{"compound": "pre-reaction complex of the gas-phase ligand exchange HfF4 + SiCl(CH3)3 → HfClF3 + SiF(CH3)3", "system": "singlet spin state", "method": "ωB97X-D3(BJ)", "Si-F bond distance (bond that forms during the reaction) [angstrom]": 3.38, "Si-F Mayer bond order (bond formed by the reaction)": 0.00}